Simulation summary

Compound & System & Method & Remark & Oxygen-17 quadrupolar coupling C_Q [MHz] \\
\hline
a-InGaZnO₄ obtained at a quenching rate of 270 K ps⁻¹ & O atom (bonded to 2 Ga and 1 Zn; 3.41 Å from the defect) at an O vacancy holding one H (charge -1; as H on metal; the missing O was bonded to 1 In and 3 Zn; nearest metals In at 1.6 Å, In at 1.8 Å, Zn at 2.0 Å, Zn at 3.6 Å and In at 3.9 Å) & HSE06 on r2SCAN geometries & such values missed their lab check; a learned potential made the glass; metals trap two of the electrons, and in HSE06 such forms are almost never as stable as charge +1; includes a lasting rearrangement of the glass & 5.75 \\